First-principles data

PBEsol ΔSCF on r2SCAN+rVV10 geometries predicts that a C atom (bonded to 3 H and Al) of intact adsorbed AlMeCl2 on amorphous HfO₂ with 6.7 OH groups/nm² (θ = 0.84 nm⁻²) (remark: not checked against measurements; one small patch, and a learned potential made the glass; partly dissociated, with a bond stretched by over 18%) has a core-level C 1s binding-energy shift (relative to C bonded to 3 H and Al in gaseous AlMeCl2) of -2.85 eV.
HSE06 gives substitutional nitrogen on the oxygen site in cubic In₂O₃ (total spin moment of 1 μB in the +2 charge state and 0 μB in the +1 charge state) (remark: one charge is never the lowest (negative U)) a configuration coordinate displacement ΔQ for the +2/+1 transition of 3.03 amu^½ Å and a maximum atomic displacement between charge states +2 and +1 of 0.23 Å.
r2SCAN with HSE06 band edges predicts that substitutional cobalt on the lithium site in ferroelectric LiTaO₃ (remark: such peaks were too low in GaN; this method missed its lab check on levels) has an emission peak energy for radiative electron capture in charge state +3 of 3.33 eV.
r²SCAN predicts that a Zn atom (neighbours O at 1.92, 1.94, 1.95 and 1.98 Å; nearest metal Zn at 2.90 Å; 4.97 Å from the defect) at an O vacancy holding one H (charge 0; as H on metal; the missing O was bonded to 1 Ga and 2 Zn; nearest metals Zn at 1.6 Å, Ga at 1.9 Å, Zn at 1.9 Å, Zn at 3.1 Å and Zn at 3.5 Å) in Ga-Zn-O in the amorphous phase (Ga:Zn at. ratio 1:5) (remark: not checked against measurements; a learned potential made the glass; it may ionize in a larger cell; the isotropic part lacks core polarization; this form is never the stable one in HSE06) has a ⁶⁷Zn Fermi contact coupling constant of 15.8 MHz, a principal value of A(⁶⁷Zn) with the smallest magnitude of 14.3 MHz, a principal value of A(⁶⁷Zn) with the second-largest magnitude of 15.2 MHz and a principal ⁶⁷Zn hyperfine coupling constant of largest magnitude of 18.0 MHz.
r2SCAN+rVV10 gives the etch step *ZnBr + *O + HBr(g) → *ZnBr-Br + *O-H, where Br is shared with Zn (HBr splitting its H-Br bond; once the site has reacted with 1 HBr) on clean w-ZnO(101̄0) (A_cell = 1.34 nm²) a Zn-Br distance in the product between the atoms that were meant to bond of 3.01 Å.
PBEsol gives interfacial diffusion of Ga along the Ti-terminated Rh(111)–TiN(111) coincidence boundary (16:13 supercell match, relative rotation 13.9°, with the strain (-0.4% and -0.4%) applied to TiN) (remark: the same calculation in r2SCAN missed its lab check; an idealized interface) an energy of substitutional Ga relative to the lowest-energy Ga configuration there of 0.00 eV.
r2SCAN+rVV10 predicts that a 3-atom Bi cluster on CH₃-terminated Si(111), with one CH₃ per top-layer Si atom (adsorbed without reacting with the surface) (remark: this method missed its lab check) has an energy of the heaped or upright form relative to the flat-lying form of 0.08 eV.
HISS gives N-on-O substitutional defect near the amorphous Al₂O₃/amorphous InGaZn₄O₇ heterointerface (z = 6.4 Å into a-InGaZn₄O₇ (z = 0 at interface 1), bonding neighbors: 1 Ga, 1 In, 2 Zn) (remark: one site in one model; a nearby site is lower; a lower state of another sort isn't counted; includes a wider rearrangement of the stack; not converged with the cell's size; the same calculation in HSE06 missed its lab check) a (+5/+2) charge transition level above the VBM of amorphous InGaZn₄O₇ of 1.76 eV.
optB88-vdW//rev-vdW-DF2 gives the transfer of one chlorine atom from NiCl₂* to the surface, leaving NiCl*, on NiAl(110) (Al/Ni-terminated, 7.5 preadsorbed CH₃/nm²) (slab cell with a surface area of 0.94 nm²) (remark: this method puts whole depositions too far uphill; the layer rearranges into a higher form than its reference, and a lower one may exist; the layer rearranges into a lower form than its reference; an adsorbed state may be short-lived; the layer has a lower arrangement that the search missed) a reaction energy E_rxn, non-interacting separate adsorbates of -0.93 eV.
rev-vdW-DF2//r2SCAN+rVV10 predicts that the reaction HCl(g) → HCl(surface, split or whole) on AlN(0001) with every outermost Al singly capped (NH₂:NH₃ = 3:1), after adsorptive uptake of 8.0 HCl nm⁻² (1.00 nm² slab cell) (remark: not checked against measurements; the polar slab has an unscreened field) has a mean differential reaction energy over the range from zero to this coverage of -1.36 eV and a coverage-averaged reaction energy, 6.0 nm⁻² → this coverage of -1.42 eV.
r2SCAN ΔSCF on r2SCAN+rVV10 geometries gives an N atom (bonded to H, and to 3 Rh of the surface) of intact adsorbed NH on bare Rh(111) slab (θ = 1.01 nm⁻²) (remark: not checked against measurements) a XPS chemical shift of N 1s vs. N bonded to 3 H in NH₃(g) (adsorbate-free surface work function added) of -2.78 eV, an initial-state N 1s binding energy shift (vs. N bound to 3 H in gaseous NH₃, work function of the adsorbate-free surface added) of 2.79 eV and a final-state (FS) term of the N 1s CLS (ref. N bound to 3 H in NH₃ gas, adsorbate-free surface WF added) of -5.57 eV.
r²SCAN predicts that an O atom (bonded to 1 In, 1 Ga and 2 Zn; 2.82 Å from the defect) at an O vacancy holding two H (charge 0; as two H on metals; the missing O was bonded to 2 In and 1 Ga; nearest metals In at 1.8 Å, Ga at 2.0 Å, In at 2.9 Å, Zn at 3.1 Å and In at 3.3 Å) in amorphous 3:1:1 indium-gallium-zinc oxide (remark: such values missed their lab check; a learned potential made the glass; includes a lasting rearrangement of the glass) has an oxygen-17 quadrupolar coupling C_Q of 2.83 MHz and an asymmetry ηQ of the quadrupole coupling tensor of 0.76.
harmonic transition-state theory on RPBE//rev-vdW-DF2 predicts that the reaction MoH2Cp2* → MoH2(cyclo[CCHCHCHCH])(Cp)* + H* on Mo(321) precovered with 10.8 H per nm² (slab cell with a surface area of 1.67 nm²) (remark: an adsorbate's ring lies on the surface, and has nearly left its metal; may be too fast, as any rise to the separated fragments isn't counted) has a log10 of the forward rate constant in s⁻¹ at 200 °C of 8.7, a log10 of the forward rate constant in s⁻¹ at 300 °C of 9.4 and a log10 of the forward rate constant in s⁻¹ at 400 °C of 9.8.
HSE06-D3(BJ)//r2SCAN+rVV10 gives the etch step (*Ge)(*GeH)(*Si)SiH + H2O2(g) → (*GeH)(*Si)SiH(OH) + *Ge(OH) (H2O2 breaking the Si-Ge back bond) on (100)-oriented Si₀.₅Ge₀.₅ with a 2×1 surface whose dimer atoms each carry one H (target Si bound before the step to H at 1.49 Å, another Si at 2.36 Å and two Ge neighbours at 2.40 and 2.45 Å, 2.40 Å bond severed, in-plane cell area 1.22 nm²) (remark: its k-points omit Γ, so the gap may be too wide; one random arrangement of the alloy) a theoretical band gap of the thin slab before the reaction step, including surface states of 2.07 eV, a highest occupied level of the slab relative to the vacuum level before reaction of -5.26 eV, a LUMO level of the slab before the etch step (E_vac = 0) of -3.19 eV, a theoretical gap between the highest occupied and lowest unoccupied levels of the thin slab, surface states included, after the step and loss of any gaseous product of 2.22 eV, a vacuum-referenced energy of the slab's highest occupied state after reaction and desorption of any volatile product of -5.18 eV and a vacuum-aligned lowest unoccupied level of the product slab, free of gaseous products of -2.96 eV.
r2SCAN+rVV10 with HSE06 band edges gives substitutional indium on the lead site in rock-salt PbSe [Fm3̄m] (remark: spin-orbit coupling matters here, and is left out; this method missed its lab check) a (+1/-1) CTL above the VBM of 0.57 eV and a (+1/-1) CTL below the CBM of 0.15 eV.
harmonic transition-state theory on r2SCAN+rVV10//rev-vdW-DF2 predicts that the reaction Cu(P(CH3)3)(acac)* → Cu(P(CH3)3)* + acac* on Al-terminated θ-CuAl2(001) precovered with 1.6 acac per nm² (1.83 nm² cell, acac: acetylacetonate) (remark: the same calculation in rev-vdW-DF2 missed its lab check on clean surfaces' barriers; the layer rearranges into a higher form than its reference, and a lower one may exist; any barrier to entering the layer is left out; only an estimate, as no saddle converged; may be too fast, as any rise to the separated fragments isn't counted) has a log10 of the unblocked reaction probability per gas-surface encounter at 300 °C (no blocking by the layer) of 0.0.